Computed values

Formula & Symmetry & System & Method & Remark & Work function φ [eV] \\
\hline
MnFe2Ni(110) surface & P4mm & film 3.4 angstroms in thickness & DFT (r2SCAN) & - & 4.48 \\
HfN & - & (11-20)-oriented slab, ≈8 Å thick, Hf → Mo substitution at the outermost Hf sites & hybrid DFT (HSE06) & - & 4.27 \\
Sc3BiTe2(110) surface & I4/mmm & film 11.7 angstroms in thickness & hybrid DFT (HSE06) & - & 3.45 \\
AuSnAs & - & (11-20)-oriented slab, thickness t ≈ 8 Å (ordered-cell indices), Ag substitution at the outermost Au sites & DFT-PBEsol & - & 4.38 \\
Mg3Sc4Cu & P4/mmm & (110) surface, 9.2 Å film & DFT-PBEsol & - & 3.55 \\
MgCuSb(10-10) surface & P63mc & film 15.0 angstroms in thickness & DFT (r2SCAN) & - & 4.42 \\
Pd2ZnIn2 & - & (100)-oriented slab, slab thickness of about 10 Å, surface indexed in the ordered cell & HISS+SOC & - & 4.53 \\
AgCrTe2(11-20) surface & R-3m & film 3.9 angstroms in thickness & DFT (LDA) & - & 5.20 \\
Hf2CrB6(10-10) surface & P6/mmm & film 18.4 angstroms in thickness & hybrid DFT (HSE06) & doubtful & 4.37 \\
YMnPdSi2 & - & (100)-oriented slab, ≈8 Å thick, Mn → Re substitution at the outermost Mn sites & DFT-PBEsol & - & 4.46 \\
FePd2O6 & - & 2D sheet & TM & doubtful & 7.17 \\
Ca3Ag2Zn(110) surface & P4/mmm & film 7.7 angstroms in thickness & DFT (r2SCAN) & - & 2.96 \\
Zr2VN2(110) surface & C2/m & film 4.1 angstroms in thickness & hybrid DFT (HSE06) & - & 2.91 \\
ζ-Fe2N-type CV2(001) surface & - & film 12.5 angstroms in thickness & hybrid DFT (HSE06) & - & 3.28 \\
ZrNi2Si2(100) surface & P4/nmm & film 3.8 angstroms in thickness & DFT (r2SCAN) & - & 4.47 \\
RuRh3Co2(11-20) surface & P3m1 & film 4.0 angstroms in thickness & DFT (r2SCAN) & - & 4.53 \\
Ru5Ir(10-10) surface & P-62m & film 16.2 angstroms in thickness & DFT-PBEsol & - & 4.49 \\
rutile-type IrO2(100) surface & - & film 6.7 angstroms in thickness & DFT (LDA) & doubtful: the cells may differ in a second way, such as a distortion that only some of them made, so their differences needn't come from the stated change & 6.58 \\
Mn2AgAl3 & P4/mmm & (101) surface, 10.7 Å film & DFT (r2SCAN) & - & 4.22 \\
Y2Sc2CSb2(100) surface & I4/mmm & film 11.1 angstroms in thickness & hybrid DFT (HSE06) & - & 3.24 \\
RuAl8(001) surface & I4/mmm & film 7.8 angstroms in thickness & r2SCAN+SOC & - & 4.46 \\
ScRu2Bi(110) surface & Fm-3m & film 9.1 angstroms in thickness & DFT (r2SCAN) & - & 3.99 \\
Ni7Al3 & C2/m & (010) surface, 5.4 Å film & WC & - & 4.54 \\
CaTiIr2Ge(100) surface & I-4m2 & film 6.0 angstroms in thickness & r2SCAN+D3(BJ)+SOC & - & 3.75 \\
Nb2CuC(11-20) surface & P63/mmc & film 7.8 angstroms in thickness & r2SCAN+SOC & - & 3.22 \\
ScAuCuGa & F-43m & (110) surface, 6.7 Å film & r2SCAN+SOC & - & 4.12 \\
Pd2CuIn4(10-11) surface & R-3m & film 7.3 angstroms in thickness & DFT (r2SCAN) & - & 4.13 \\
Ta2Fe3Ga(10-10) surface & P63/mmc & film 8.3 angstroms in thickness & HSEsol & - & 4.31 \\
SrMnSi & - & (100)-oriented slab, slab thickness of about 10 Å, surface indexed in the ordered cell & DFT-PBEsol & - & 3.13 \\
ordered Hf0.8Zr0.2C(110) surface & I4/m & film 20.7 angstroms in thickness & HSEsol & - & 3.98 \\
Zr3Ir2RhAl3(10-10) surface & P-62m & film 18.3 angstroms in thickness & DFT (LDA) & - & 4.19 \\
Sc3RhNi2Sn3(10-10) surface & P-62m & film 12.6 angstroms in thickness & hybrid DFT (HSE06) & - & 3.69 \\